{"formula": "CrH2P3O10", "sg": "P21/c, #14", "xc": "HSE06 hybrid DFT", "computed Eg [eV]": 5.2}